Relaxed structures from a DFT study of an O vacancy near the interface of amorphous HfO2 on amorphous Al2O3

They can include metastable forms and reference structures, such as a clean host or a free molecule. Learned potentials proposed many of the starting structures, and made any amorphous part.

A periodic cell (Al52Hf40O157, charge -2), relaxed in r2SCAN:
249
Lattice="11 0 0 0 11 0 0 0 23.3476" pbc="T T T"
O 0.772 4.516 0.144
Hf 0.041 6.565 0.203
Hf 4.702 2.236 0.44
O 9.714 3.057 0.533
O 3.757 5.436 0.512
O 7.251 7.293 0.498
Hf 1.395 9.432 0.485
O 2.537 0.195 0.695
Hf 8.21 1.842 0.844
Hf 8.082 8.96 1.097
Hf 4.366 9.956 1.088
O 1.74 7.446 1.157
O 10.13 8.266 1.169
O 4.462 7.79 1.31
O 8.645 0.003 1.504
O 7.446 4.989 1.584
O 1.014 1.939 1.726
O 6.341 9.821 1.8
O 5.061 3.764 1.924
Hf 5.241 5.82 1.944
O 10.152 5.637 2.01
O 4.491 1.242 2.103
Hf 0.089 3.769 2.15
O 1.06 9.723 2.534
O 7.136 1.81 2.684
Hf 2.451 0.741 2.859
Hf 2.81 8.182 2.928
O 1.656 4.42 3.038
O 3.687 10.088 3.047
Hf 10.676 8.271 3.172
O 8.445 9.031 3.183
Hf 8.427 5.275 3.291
O 3.842 6.38 3.325
Hf 7.347 10.879 3.335
O 9.541 3.487 3.527
O 6.596 6.49 3.498
Hf 5.282 2.7 3.66
O 1.166 7.098 3.706
O 3.466 1.943 4.188
O 9.384 6.957 4.213
O 7.083 4.007 4.34
O 8.923 0.548 4.508
O 1.243 0.912 4.469
O 4.493 4.339 4.539
Hf 2.516 5.345 4.543
Hf 7.427 7.955 4.739
O 6.347 9.787 4.747
Hf 8.359 2.515 5.015
O 3.085 8.467 5.028
O 10.75 9.148 5.004
O 6.391 1.624 5.189
Hf 10.736 0.116 5.462
O 1.867 3.632 5.573
Hf 5.667 5.603 5.645
O 7.688 6.111 5.815
O 5.683 7.628 5.836
Hf 4.53 9.327 5.919
O 4.092 0.318 6.103
Hf 2.568 1.73 6.096
O 10.015 5.13 6.137
O 1.276 6.132 6.086
Hf 10.47 7.238 6.111
O 10.248 2.098 6.161
O 8.542 8.633 6.242
O 3.773 5.856 6.511
O 1.37 0.085 6.843
O 8.081 3.206 6.888
O 4.276 2.871 6.987
Hf 0.612 4.217 7.014
Hf 5.599 1.285 7.158
O 0.864 8.258 7.351
O 9.852 10.666 7.403
O 7.676 0.863 7.515
O 6.231 5.037 7.538
Hf 8.376 5.136 7.488
Hf 2.535 7.013 7.624
Hf 7.854 9.874 7.572
O 5.815 10.169 7.68
O 1.556 2.506 7.842
O 3.656 8.75 7.826
O 9.551 6.952 7.882
Hf 9.383 1.838 8.048
Hf 0.6 9.996 8.343
O 10.033 3.839 8.415
O 1.447 5.427 8.434
Hf 4.798 4.091 8.589
O 3.816 0.861 8.7
O 5.941 2.423 8.897
O 4.041 5.967 9.3
O 10.971 0.872 9.367
O 8.352 9.277 9.357
Hf 4.256 9.985 9.379
Hf 2.154 1.738 9.622
O 8.343 5.505 9.551
O 3.13 3.583 9.714
O 2.083 10.371 9.743
Hf 9.433 7.355 9.87
O 10.953 8.74 9.911
O 8.832 2.198 9.986
O 2.201 7.383 10.024
O 5.758 8.48 10
Hf 2.088 5.296 10.32
O 5.837 10.986 10.405
O 0.76 3.755 10.531
Hf 9.555 4.078 10.501
Hf 5.545 1.94 10.841
O 5.565 4.027 10.782
Hf 4.474 7.199 10.858
O 10.564 6.032 10.959
Hf 7.212 9.621 11.045
O 3.633 9.039 11.238
Hf 10.148 0.879 11.272
O 3.675 1.535 11.263
Hf 1.503 8.98 11.308
O 8.336 7.877 11.467
O 1.242 1.454 11.606
O 8.219 0.284 11.759
O 8.206 4.431 12.011
Al 6.482 4.791 12.024
O 3.192 5.961 12.04
O 6.09 6.53 12.023
O 10.13 2.72 12.123
O 10.938 10.142 12.086
Al 0.837 3.199 12.22
Al 2.699 1.214 12.729
O 6.418 2.065 12.677
Al 10.806 6.413 12.757
Al 7.47 7.331 12.958
O 6.824 9.1 12.993
O 0.643 4.813 13.071
O 2.094 10.413 13.179
Al 8.08 1.334 13.309
O 2.218 2.92 13.35
O 9.011 6.33 13.535
O 4.185 0.642 13.675
O 9.777 0.72 13.687
Al 2.902 6.482 13.707
O 6.573 4.602 13.818
Al 0.293 10.653 13.848
Al 8.364 4.55 13.916
O 3.524 8.154 14.004
Al 5.587 1.535 14.181
Al 3.536 9.987 14.24
O 8.597 2.809 14.28
O 6.991 0.474 14.514
O 4.423 5.868 14.528
Al 1.505 4.048 14.665
O 6.748 7.306 14.739
Al 6.837 9.711 14.658
O 0.856 1.174 14.848
Al 10.188 2.095 14.89
Al 4.927 7.562 15.045
Al 5.441 4.602 15.135
O 1.99 5.768 15.083
O 10.814 9.629 15.213
O 10.816 3.781 15.303
O 5.171 9.49 15.27
O 5.226 2.818 15.36
O 8.229 9.167 15.607
O 8.409 5.183 15.776
O 3.008 10.714 15.77
Al 8.218 7.269 15.86
Al 2.175 1.279 16.028
O 2.377 3.139 15.98
O 9.99 7.046 16.185
O 9.649 1.192 16.318
Al 10.221 5.138 16.405
Al 9.335 10.389 16.354
Al 0.063 8.424 16.484
O 4.364 7.387 16.704
Al 2.228 6.188 16.824
O 5.884 4.868 16.877
Al 4.359 10.248 16.973
Al 5.506 2.375 17.121
O 1.63 7.868 17.127
O 5.254 0.716 17.174
Al 7.667 4.598 17.325
O 0.698 5.435 17.329
O 7.247 2.797 17.357
O 7.402 7.166 17.482
Al 8.53 1.623 17.58
O 10.368 9.666 17.633
O 8.033 10.944 17.618
O 2.49 1.489 17.732
Al 2.55 3.326 17.773
Al 5.669 7.626 17.832
O 9.562 4.279 17.879
O 3.206 5.141 17.869
O 5.602 9.352 18.045
O 2.995 10.018 18.186
O 4.416 3.132 18.374
Al 4.92 4.954 18.439
Al 2.158 8.6 18.663
Al 6.975 10.185 18.766
O 1.175 3.494 18.935
Al 0.161 5.011 19.024
O 9.169 2.004 19.145
O 7.649 5.085 19.059
Al 2.732 0.46 19.245
O 5.368 6.551 19.159
Al 8.073 6.922 19.25
Al 10.741 10.327 19.251
O 9.809 6.745 19.392
O 7.802 8.819 19.531
O 0.908 0.582 19.562
Al 8.839 3.792 19.587
O 0.715 8.918 19.646
O 1.194 6.209 19.89
O 3.131 7.872 19.895
O 6.782 0.398 20.116
Al 1.04 2.265 20.211
O 5.382 4.399 20.23
O 2.793 1.962 20.259
Al 4.017 3.177 20.388
Al 0.037 7.468 20.395
O 9.545 10.76 20.442
O 10.289 4.208 20.524
O 3.839 10.614 20.502
Al 8.344 1.236 20.578
Al 2.746 6.279 20.757
O 7.876 3 20.868
Al 5.782 6.052 20.962
O 7.333 6.94 20.966
O 3.018 4.495 21.107
Al 4.047 8.847 21.109
Al 5.328 0.252 21.279
Al 7.353 8.675 21.253
O 5.118 2.2 21.392
O 5.745 9.337 21.441
Al 6.422 3.439 21.651
O 4.38 6.923 21.687
O 0.515 2.409 21.913
O 10.939 7.95 22.076
Al 9.696 10.631 22.207
O 8.609 1.022 22.346
Al 10.399 3.854 22.358
O 6.435 5.056 22.368
O 1.968 6.34 22.369
O 8.457 9.362 22.457
O 9.436 5.452 22.716
O 3.138 8.919 22.679
Al 2.517 4.55 22.888
O 5.107 0.333 23.044
O 0.25 10.975 22.954
O 2.844 2.783 23.224
Al 1.358 1.507 23.342
O 6.64 2.67 23.304
Al 7.783 5.699 23.328
Al 3.332 7.142 23.344

A periodic cell (Al52Hf40O157, charge -1, net moment 1 μB), relaxed in r2SCAN:
249
Lattice="11 0 0 0 11 0 0 0 23.3476" pbc="T T T"
O 0.768 4.518 0.142
Hf 0.046 6.56 0.208
Hf 4.71 2.289 0.438
Hf 1.309 9.444 0.426
O 9.702 3.068 0.525
O 3.764 5.45 0.51
O 2.493 0.17 0.65
O 7.167 7.269 0.579
Hf 8.202 1.84 0.833
Hf 4.412 9.987 1.032
O 1.74 7.482 1.148
Hf 8.064 8.953 1.097
O 10.11 8.274 1.153
O 4.415 7.842 1.313
O 8.629 10.99 1.498
O 7.479 4.976 1.589
O 1.006 1.939 1.708
O 6.321 9.844 1.777
O 5.077 3.79 1.936
Hf 5.289 5.841 1.905
O 10.188 5.671 2.022
O 4.454 1.251 2.066
Hf 0.085 3.778 2.147
O 1.061 9.698 2.482
O 7.106 1.794 2.656
Hf 2.428 0.761 2.829
O 3.636 10.071 2.919
O 1.658 4.406 3.04
Hf 2.826 8.149 2.983
Hf 10.667 8.234 3.156
O 8.425 9.015 3.17
Hf 8.42 5.265 3.316
O 3.85 6.367 3.298
Hf 7.355 10.885 3.348
O 9.542 3.487 3.524
O 6.589 6.477 3.498
Hf 5.286 2.693 3.663
O 1.191 7.103 3.71
O 3.473 1.92 4.179
O 9.39 6.949 4.213
O 7.082 3.99 4.341
O 8.933 0.543 4.495
O 1.247 0.892 4.453
O 4.491 4.322 4.558
Hf 2.541 5.298 4.559
Hf 7.428 7.946 4.742
O 6.335 9.772 4.732
Hf 8.37 2.507 5.029
O 3.131 8.497 4.98
O 10.757 9.139 4.966
O 6.408 1.6 5.171
Hf 10.747 0.102 5.462
O 1.879 3.604 5.572
Hf 5.672 5.588 5.661
O 7.696 6.088 5.798
O 5.701 7.616 5.853
Hf 4.561 9.315 5.963
O 4.116 0.301 6.09
Hf 2.585 1.705 6.103
O 10.021 5.121 6.136
O 1.286 6.111 6.081
Hf 10.48 7.223 6.114
O 10.253 2.086 6.158
O 8.552 8.63 6.229
O 3.775 5.876 6.493
O 1.382 0.065 6.829
O 8.08 3.195 6.891
O 4.295 2.858 6.992
Hf 0.616 4.194 7.014
Hf 5.613 1.272 7.167
O 0.875 8.246 7.338
O 9.867 10.649 7.397
O 7.691 0.848 7.508
O 6.236 5.028 7.545
Hf 8.384 5.125 7.492
Hf 7.874 9.86 7.578
Hf 2.531 6.99 7.652
O 5.832 10.152 7.677
O 1.563 2.483 7.836
O 3.659 8.735 7.829
O 9.551 6.949 7.876
Hf 9.398 1.823 8.057
Hf 0.614 9.984 8.349
O 10.037 3.826 8.411
O 1.449 5.398 8.433
Hf 4.817 4.069 8.617
O 3.82 0.839 8.681
O 5.956 2.396 8.909
O 4.05 5.95 9.298
O 10.976 0.856 9.365
O 8.365 9.27 9.364
Hf 4.258 9.972 9.393
O 8.351 5.496 9.548
Hf 2.163 1.725 9.624
O 3.134 3.571 9.711
O 2.092 10.362 9.746
Hf 9.436 7.343 9.873
O 10.961 8.729 9.906
O 8.839 2.186 9.986
O 2.197 7.366 9.995
O 5.765 8.471 9.999
Hf 2.089 5.284 10.326
O 5.839 10.97 10.406
O 0.764 3.741 10.529
Hf 9.561 4.067 10.507
O 5.574 4.012 10.782
Hf 5.565 1.919 10.857
Hf 4.49 7.181 10.856
O 10.572 6.02 10.955
Hf 7.221 9.611 11.051
O 3.631 9.014 11.234
Hf 10.155 0.868 11.278
O 3.687 1.522 11.254
Hf 1.502 8.961 11.312
O 8.342 7.866 11.469
O 1.252 1.445 11.604
O 8.221 0.28 11.761
O 8.213 4.421 12.013
Al 6.489 4.776 12.032
O 3.193 5.964 12.035
O 6.099 6.516 12.023
O 10.138 2.711 12.124
O 10.948 10.132 12.087
Al 0.846 3.188 12.221
Al 2.712 1.208 12.727
O 6.431 2.067 12.688
Al 10.81 6.406 12.756
Al 7.476 7.321 12.963
O 6.829 9.091 12.995
O 0.655 4.808 13.066
O 2.103 10.412 13.185
Al 8.09 1.33 13.318
O 2.228 2.915 13.349
O 9.019 6.321 13.535
O 4.202 0.636 13.665
O 9.787 0.717 13.685
Al 2.909 6.483 13.706
O 6.579 4.593 13.825
Al 8.371 4.545 13.926
Al 0.304 10.653 13.851
O 3.528 8.154 14.006
Al 5.596 1.532 14.188
Al 3.545 9.989 14.245
O 8.607 2.805 14.285
O 6.998 0.469 14.521
O 4.428 5.862 14.521
Al 1.511 4.056 14.662
O 6.751 7.303 14.743
Al 6.839 9.705 14.66
O 0.862 1.18 14.85
Al 10.199 2.098 14.892
Al 4.927 7.557 15.046
Al 5.441 4.595 15.139
O 1.992 5.777 15.082
O 10.816 9.632 15.214
O 10.822 3.789 15.307
O 5.173 9.488 15.277
O 5.231 2.807 15.375
O 8.229 9.166 15.613
O 8.415 5.183 15.784
O 3.027 10.741 15.771
Al 8.217 7.272 15.868
Al 2.178 1.297 16.029
O 2.384 3.154 15.98
O 9.989 7.05 16.192
O 9.657 1.197 16.32
Al 10.231 5.149 16.409
Al 9.335 10.395 16.35
Al 0.062 8.429 16.485
O 4.35 7.367 16.701
Al 2.246 6.207 16.822
O 5.879 4.87 16.884
Al 4.354 10.268 16.98
Al 5.514 2.382 17.14
O 1.631 7.883 17.13
O 5.273 0.718 17.233
Al 7.664 4.621 17.333
O 0.709 5.454 17.333
O 7.255 2.814 17.369
O 7.393 7.16 17.485
Al 8.534 1.633 17.576
O 10.362 9.669 17.633
O 8.032 10.956 17.614
O 2.488 1.508 17.735
Al 2.545 3.345 17.772
Al 5.657 7.624 17.829
O 9.576 4.313 17.901
O 3.204 5.151 17.883
O 5.577 9.347 18.038
O 2.985 10.036 18.19
O 4.416 3.141 18.392
Al 4.918 4.963 18.445
Al 2.147 8.618 18.663
Al 6.94 10.212 18.737
O 1.174 3.511 18.941
Al 0.162 5.024 19.022
O 9.168 2.016 19.146
O 7.647 5.099 19.071
Al 2.717 0.477 19.244
O 5.358 6.562 19.168
Al 10.728 10.342 19.243
Al 8.055 6.94 19.262
O 9.786 6.797 19.443
O 7.743 8.834 19.52
O 0.892 0.599 19.56
Al 8.841 3.806 19.588
O 0.713 8.944 19.654
O 1.173 6.228 19.907
O 3.115 7.887 19.902
O 6.76 0.408 20.109
Al 1.029 2.278 20.207
O 5.383 4.412 20.243
O 2.782 1.972 20.27
Al 4.011 3.187 20.38
Al 0.037 7.505 20.419
O 9.516 10.756 20.428
O 10.288 4.218 20.535
O 3.823 10.629 20.511
Al 8.325 1.247 20.564
Al 2.733 6.288 20.752
O 7.876 3.013 20.87
Al 5.765 6.069 20.971
O 7.312 6.96 20.989
O 3.016 4.508 21.106
Al 4.024 8.867 21.112
Al 7.312 8.699 21.234
Al 5.314 0.281 21.271
O 5.11 2.22 21.398
O 5.713 9.36 21.487
Al 6.418 3.462 21.641
O 4.363 6.945 21.697
O 0.505 2.405 21.915
O 0.008 8.021 22.114
Al 9.643 10.616 22.186
O 8.568 1.009 22.338
Al 10.393 3.859 22.354
O 6.421 5.073 22.386
O 1.958 6.338 22.375
O 8.431 9.33 22.454
O 9.437 5.492 22.721
O 3.115 8.939 22.698
Al 2.517 4.558 22.884
O 0.191 10.961 22.942
O 5.12 0.373 23.045
O 2.841 2.792 23.226
Al 1.355 1.518 23.323
O 6.649 2.695 23.298
Al 7.778 5.713 23.335
Al 3.317 7.148 23.34

A periodic cell (Al52Hf40O157, charge +2), relaxed in r2SCAN:
249
Lattice="11 0 0 0 11 0 0 0 23.3476" pbc="T T T"
Al 3.309 7.15 0.023
O 0.745 4.492 0.138
Hf 0.054 6.531 0.248
Hf 1.201 9.464 0.302
Hf 4.687 2.267 0.447
O 9.657 3.081 0.494
O 3.762 5.44 0.53
O 2.441 0.132 0.568
O 7.086 7.241 0.639
Hf 8.165 1.829 0.774
Hf 8.049 8.928 1.033
Hf 4.48 9.984 1.024
O 10.035 8.21 1.127
O 1.772 7.594 1.176
O 4.4 7.834 1.35
O 8.58 10.975 1.464
O 0.944 1.89 1.649
O 7.475 4.97 1.568
Hf 5.372 5.811 1.811
O 6.306 9.811 1.77
O 5.064 3.744 1.947
O 4.404 1.115 2.035
O 10.18 5.602 2.005
Hf 0.017 3.711 2.104
O 0.892 9.858 2.321
O 7.054 1.776 2.611
Hf 2.324 0.708 2.738
O 3.465 9.904 2.823
O 1.67 4.346 2.899
Hf 2.86 7.968 3.093
Hf 10.629 8.386 3.113
O 8.423 9.028 3.128
Hf 8.441 5.268 3.295
O 3.885 6.273 3.303
Hf 7.374 10.893 3.295
O 9.52 3.475 3.532
O 6.586 6.449 3.486
O 1.126 7.201 3.627
Hf 5.265 2.625 3.651
O 3.41 1.898 4.098
O 9.405 6.978 4.146
O 7.064 4.003 4.344
O 1.207 0.892 4.39
Hf 2.566 5.041 4.439
O 8.902 0.564 4.462
O 4.497 4.247 4.574
Hf 7.44 7.943 4.684
O 6.312 9.753 4.656
O 10.733 9.197 4.939
Hf 8.345 2.52 5.046
O 6.399 1.618 5.189
O 3.139 8.219 5.217
Hf 10.709 0.154 5.418
O 1.777 3.536 5.541
Hf 5.777 5.55 5.566
O 7.791 6.072 5.734
O 5.713 7.572 5.805
O 1.362 6.073 5.859
Hf 4.653 9.354 5.939
O 4.114 0.286 6.026
Hf 2.57 1.682 6.044
O 10.2 2.066 6.15
Hf 10.406 7.251 6.074
O 10.104 5.171 6.221
O 8.551 8.633 6.181
O 3.916 5.622 6.693
O 1.372 0.105 6.782
O 4.23 2.852 6.867
O 8.123 3.241 6.906
Hf 0.731 4.31 7.086
Hf 2.608 7.14 7.128
Hf 5.584 1.337 7.195
O 0.839 8.268 7.217
O 9.852 10.662 7.343
O 6.328 5.089 7.501
Hf 8.417 5.16 7.521
O 7.662 0.877 7.563
Hf 7.903 9.881 7.551
O 5.848 10.111 7.569
O 3.663 8.767 7.798
O 1.598 2.54 7.854
O 9.515 7.007 7.887
Hf 9.391 1.839 8.05
Hf 4.677 4.29 8.34
Hf 0.591 10.009 8.273
O 10.141 3.848 8.432
O 1.587 5.697 8.373
O 3.891 0.874 8.607
O 5.847 2.63 8.8
O 10.882 0.836 9.341
O 8.405 9.314 9.336
Hf 4.375 10.005 9.321
O 4.094 6.096 9.505
Hf 2.312 1.796 9.591
O 8.42 5.49 9.607
O 2.131 10.455 9.627
O 3.221 3.656 9.662
O 0.074 8.753 9.842
Hf 9.481 7.445 9.883
O 8.745 2.312 9.959
O 5.764 8.471 10.028
O 5.983 0.085 10.186
Hf 2.216 5.398 10.314
Hf 9.62 4.068 10.428
O 0.788 3.954 10.58
Hf 5.693 2.069 10.787
O 2.198 7.415 10.795
O 5.903 4.039 10.958
Hf 7.209 9.664 10.991
O 10.474 6.193 11.12
Hf 4.449 7.313 11.077
O 3.8 1.642 11.229
Hf 1.666 9.281 11.221
O 3.771 9.299 11.18
Hf 10.194 0.853 11.265
O 8.289 7.906 11.428
O 1.322 1.528 11.511
O 8.311 0.242 11.729
O 10.129 2.704 12.068
O 3.278 5.656 12.118
O 10.996 10.142 12.062
Al 0.799 3.284 12.23
Al 6.617 4.914 12.212
O 6.098 6.594 12.195
O 8.513 4.783 12.453
Al 2.77 1.324 12.681
O 6.518 1.904 12.687
Al 10.007 5.921 12.791
Al 7.435 7.538 12.985
O 6.789 9.233 12.957
O 2.168 10.458 13.097
O 0.359 4.831 13.21
Al 8.099 1.098 13.361
O 2.135 2.985 13.366
O 9.825 0.589 13.733
O 4.183 0.708 13.669
Al 3.078 6.255 13.731
O 8.938 6.923 13.816
O 3.561 8.028 13.812
O 6.526 4.39 13.921
Al 0.369 10.572 13.858
Al 5.641 1.488 14.191
Al 8.234 4.191 14.214
Al 3.56 10.022 14.207
O 8.585 2.542 14.373
O 6.971 0.366 14.618
O 4.525 5.781 14.597
Al 1.42 4.041 14.734
Al 6.789 9.592 14.714
O 6.678 7.505 14.771
O 0.876 1.1 14.887
O 0.227 9.25 14.944
Al 10.229 1.949 14.958
Al 4.874 7.546 15.033
O 2.017 5.743 15.054
O 5.064 9.466 15.227
Al 5.388 4.447 15.261
O 10.768 3.672 15.405
O 5.245 2.654 15.51
O 8.282 9.181 15.634
O 8.435 5.098 15.747
Al 8.336 7.261 15.682
O 3.062 10.767 15.762
Al 2.193 1.292 16.043
O 2.378 3.141 15.987
O 10.028 6.975 16.256
O 9.662 1.134 16.41
Al 0.12 8.374 16.412
Al 10.268 5.127 16.462
Al 9.131 10.411 16.552
O 4.242 7.273 16.664
Al 2.341 6.206 16.825
O 5.847 4.873 16.936
Al 4.294 10.229 16.997
O 1.635 7.827 17.179
Al 5.555 2.273 17.287
O 0.792 5.379 17.322
O 7.262 2.876 17.435
Al 7.634 4.814 17.397
O 7.421 6.98 17.386
O 10.401 9.672 17.516
O 5.351 0.581 17.555
Al 8.555 1.717 17.626
O 7.969 0.044 17.728
O 2.546 1.497 17.743
Al 5.649 7.494 17.735
Al 2.542 3.336 17.784
O 3.218 5.101 17.928
O 5.529 9.212 17.86
O 9.562 4.431 17.969
O 2.95 10.013 18.201
O 4.432 3.094 18.46
Al 4.913 4.912 18.515
Al 6.664 10.326 18.646
Al 2.116 8.593 18.687
O 1.163 3.468 18.949
Al 0.198 4.983 19.024
O 9.196 2.077 19.188
O 7.604 5.141 19.166
O 5.346 6.551 19.16
Al 10.699 10.328 19.178
Al 2.695 0.457 19.253
Al 7.986 7.005 19.274
O 7.513 8.873 19.419
O 0.858 0.586 19.511
O 9.686 6.975 19.539
Al 8.804 3.861 19.633
O 0.68 8.961 19.652
O 1.105 6.234 19.948
O 3.062 7.881 19.957
O 6.678 0.426 20.134
Al 0.983 2.235 20.195
O 2.736 1.936 20.31
O 5.322 4.422 20.304
O 9.45 10.736 20.342
Al 3.946 3.172 20.422
Al 8.264 1.258 20.525
Al 0.003 7.55 20.462
O 3.793 10.609 20.526
O 10.271 4.257 20.55
Al 2.678 6.281 20.786
O 7.817 3.02 20.87
Al 5.74 6.098 20.984
O 7.262 7.021 21.024
O 2.95 4.501 21.133
Al 3.989 8.857 21.149
Al 7.237 8.766 21.157
Al 5.268 0.29 21.292
O 5.044 2.23 21.462
Al 6.366 3.484 21.65
O 5.657 9.376 21.57
O 4.328 6.951 21.728
O 0.466 2.394 21.899
Al 9.581 10.606 22.089
O 0.108 8.096 22.177
O 8.524 0.997 22.294
Al 10.387 3.867 22.331
O 6.401 5.097 22.409
O 1.935 6.333 22.435
O 8.398 9.308 22.402
O 9.451 5.555 22.719
O 3.116 8.959 22.78
O 0.117 10.946 22.85
Al 2.502 4.545 22.912
O 5.152 0.371 23.07
O 2.816 2.776 23.25
Al 1.342 1.518 23.265
O 6.614 2.714 23.302
Al 7.781 5.742 23.307

A periodic cell (Al52Hf40O157, charge +1, net moment 1 μB), relaxed in r2SCAN:
249
Lattice="11 0 0 0 11 0 0 0 23.3476" pbc="T T T"
Al 3.316 7.145 0.009
O 0.763 4.499 0.151
Hf 0.06 6.529 0.238
Hf 1.198 9.46 0.316
Hf 4.697 2.29 0.434
O 2.43 0.136 0.541
O 9.676 3.074 0.516
O 3.758 5.436 0.524
O 7.111 7.257 0.644
Hf 8.171 1.841 0.832
Hf 4.498 9.982 0.964
Hf 8.068 8.936 1.09
O 1.76 7.577 1.152
O 10.04 8.19 1.155
O 4.416 7.809 1.329
O 8.572 10.974 1.505
O 0.969 1.905 1.65
O 7.481 4.961 1.555
Hf 5.352 5.802 1.824
O 6.295 9.808 1.794
O 5.06 3.748 1.945
O 4.401 1.14 2.009
O 10.192 5.617 2.019
Hf 0.055 3.727 2.132
O 0.897 9.786 2.35
O 7.047 1.767 2.649
Hf 2.291 0.663 2.72
O 3.456 9.908 2.685
O 1.656 4.366 2.99
Hf 2.879 7.968 3.046
Hf 10.657 8.246 3.142
O 8.396 8.997 3.173
Hf 8.424 5.231 3.281
O 3.9 6.261 3.333
Hf 7.309 10.865 3.352
O 9.506 3.446 3.519
O 6.589 6.416 3.488
Hf 5.199 2.596 3.638
O 1.175 7.083 3.635
O 3.368 1.805 4.077
O 9.377 6.907 4.187
O 7.032 3.985 4.331
O 1.121 0.834 4.363
O 8.86 0.529 4.493
O 4.432 4.202 4.576
Hf 2.514 5.143 4.552
Hf 7.403 7.901 4.708
O 6.316 9.716 4.759
Hf 8.281 2.492 5.015
O 3.1 8.402 4.989
O 10.722 9.102 4.951
O 6.329 1.555 5.133
Hf 10.652 0.057 5.427
O 1.749 3.484 5.5
Hf 5.697 5.509 5.561
O 7.693 6.048 5.815
O 5.637 7.513 5.781
O 4.04 0.187 6.01
Hf 2.491 1.58 5.98
O 1.25 6.078 6.004
Hf 4.539 9.224 5.994
Hf 10.389 7.163 6.127
O 10.176 2.044 6.199
O 9.969 5.067 6.217
O 8.528 8.545 6.209
O 3.769 5.599 6.618
O 1.293 0.006 6.748
O 4.113 2.724 6.787
O 8.014 3.175 6.865
Hf 0.526 4 6.987
Hf 5.473 1.201 7.15
O 0.752 8.233 7.332
O 9.757 10.61 7.362
O 7.527 0.777 7.47
O 6.187 4.986 7.508
Hf 8.32 5.087 7.529
Hf 7.797 9.784 7.525
Hf 2.386 6.936 7.598
O 5.752 10.021 7.653
O 1.58 2.348 7.837
O 3.598 8.626 7.814
O 9.501 6.904 7.924
Hf 9.221 1.718 8.046
Hf 4.47 4.177 8.207
O 1.514 5.147 8.296
Hf 0.565 10.006 8.319
O 9.995 3.647 8.448
O 3.853 0.689 8.602
O 5.662 2.559 8.728
O 3.969 5.973 9.305
O 8.22 9.143 9.306
O 10.73 0.832 9.357
Hf 4.249 9.828 9.388
Hf 2.341 1.633 9.58
O 1.744 7.209 9.618
O 3.084 3.575 9.696
O 8.447 5.481 9.659
O 2.052 10.343 9.717
O 8.155 2.334 9.775
Hf 9.399 7.436 9.904
O 10.719 9.064 9.979
O 5.746 8.418 10.051
Hf 2.018 5.238 10.254
Hf 9.336 3.77 10.397
O 5.861 10.983 10.36
Hf 5.8 2.079 10.677
O 0.474 4.024 10.685
O 5.752 4.103 10.931
Hf 4.66 6.981 10.883
O 3.479 8.67 11.025
Hf 7.2 9.645 11.056
O 3.856 1.641 11.172
Hf 1.399 8.485 11.201
Hf 10.482 0.331 11.321
O 10.809 6.753 11.296
O 1.315 1.493 11.487
O 8.292 7.859 11.511
O 8.491 0.107 11.666
O 9.922 2.365 11.849
O 3.01 6.098 11.951
Al 6.722 4.803 12.147
O 6.188 6.495 12.146
Al 0.603 3.106 12.217
O 8.601 4.733 12.209
O 0.289 9.816 12.352
O 6.805 2.151 12.523
Al 2.89 1.368 12.672
Al 10.136 5.93 12.681
O 6.803 9.171 13.013
Al 8.47 1.426 13.097
Al 7.432 7.444 13.069
O 0.212 4.649 13.216
O 2.081 2.983 13.301
O 2.302 10.785 13.371
O 10.122 0.722 13.62
O 4.494 0.794 13.551
Al 2.929 6.645 13.684
O 8.908 6.553 13.816
O 6.688 4.533 13.908
Al 5.919 1.667 14.046
O 3.644 8.305 13.986
Al 0.583 10.677 14.038
Al 8.431 4.497 14.195
O 8.859 2.803 14.265
Al 3.766 10.211 14.254
O 7.276 0.567 14.398
O 4.46 5.909 14.437
Al 1.499 4.105 14.696
Al 6.943 9.856 14.657
O 6.737 7.336 14.801
Al 10.356 2.085 15.041
O 1.994 5.859 15.018
Al 4.968 7.642 15.038
O 0.941 1.209 15.111
Al 5.43 4.624 15.152
O 5.299 9.606 15.307
O 10.939 9.632 15.301
O 5.382 2.789 15.378
O 10.933 3.758 15.549
O 8.306 9.195 15.578
Al 8.296 7.312 15.819
O 3.301 10.979 15.79
O 8.515 5.136 15.877
O 2.556 3.274 15.959
Al 2.349 1.432 16.079
O 10.04 7.056 16.272
O 9.657 1.178 16.352
Al 9.38 10.39 16.404
Al 10.335 5.193 16.526
Al 0.11 8.429 16.569
O 4.338 7.352 16.664
Al 2.377 6.295 16.804
O 5.897 4.926 16.883
Al 4.44 10.362 17.039
Al 5.595 2.393 17.176
O 1.699 7.937 17.171
O 7.324 2.889 17.388
Al 7.664 4.717 17.389
O 0.848 5.519 17.371
O 5.461 0.72 17.517
O 7.434 7.144 17.456
Al 8.545 1.644 17.601
O 8.06 10.962 17.637
O 10.368 9.651 17.695
O 2.607 1.623 17.778
Al 2.619 3.457 17.777
Al 5.683 7.61 17.787
O 3.277 5.218 17.92
O 9.697 4.452 18.041
O 5.552 9.317 18.012
O 3.002 10.117 18.176
O 4.492 3.191 18.412
Al 4.975 4.992 18.482
Al 2.189 8.694 18.693
Al 6.839 10.318 18.69
O 1.262 3.56 18.966
Al 0.25 5.04 19.049
O 7.664 5.149 19.119
O 9.169 2.079 19.163
O 5.405 6.602 19.176
Al 2.738 0.537 19.252
Al 8.035 7.027 19.285
Al 10.744 10.387 19.262
O 0.899 0.666 19.515
O 7.612 8.892 19.506
Al 8.885 3.874 19.628
O 9.74 6.996 19.561
O 0.774 9.032 19.719
O 3.132 7.919 19.927
O 1.152 6.291 19.964
O 6.749 0.449 20.137
Al 1.048 2.318 20.204
O 2.796 1.99 20.33
O 5.395 4.455 20.284
Al 4.02 3.218 20.393
O 9.499 10.8 20.416
Al 0.057 7.601 20.471
O 3.829 10.646 20.529
Al 8.31 1.3 20.563
O 10.346 4.251 20.573
Al 2.729 6.316 20.771
O 7.912 3.079 20.921
Al 5.763 6.112 20.995
O 7.303 7.005 21.046
O 3.015 4.535 21.116
Al 4.019 8.895 21.144
Al 7.269 8.75 21.22
Al 5.317 0.324 21.273
O 5.113 2.258 21.428
O 5.685 9.388 21.593
Al 6.424 3.504 21.664
O 4.348 6.968 21.724
O 0.49 2.397 21.906
O 0.118 8.115 22.196
Al 9.564 10.637 22.158
O 8.497 1.015 22.343
Al 10.393 3.858 22.356
O 6.393 5.112 22.431
O 1.95 6.335 22.413
O 8.417 9.315 22.45
O 9.455 5.544 22.725
O 3.124 8.96 22.77
Al 2.514 4.552 22.886
O 0.099 10.958 22.911
O 5.169 0.403 23.048
O 2.829 2.787 23.225
Al 1.353 1.526 23.266
O 6.636 2.729 23.32
Al 7.785 5.758 23.309
